DFT results

Triethylaluminium adsorbed on non-crystalline SiO₂ with 4.1 surface OH groups per square nanometer (1.45 nm² of surface per supercell) was studied in r²SCAN+rVV10 (remark: one patch of a glass that a learned potential made; the slab has a lower form), where its difference in cell dipole moment, after minus before adsorption (positive if its positive end points outward) equals -0.03 e Å, its ZPE correction to E_ads equals 0.07 eV and its harmonic ΔS of adsorption at 250 °C and 1 bar equals -223 J/(mol K).